Computed values

oxygen vacancy in amorphous InGaZnO4 (cooling rate 270 K/ps) by HSE06 (relaxed in HSE06) (remark: a learned potential made the glass; probably too shallow; leaves out levels buried in the valence band; some of its traps are shallow in r2SCAN, and may ionise in a larger cell) → standard deviation over sites of the occupied Kohn-Sham defect level, charge 0 0.37 eV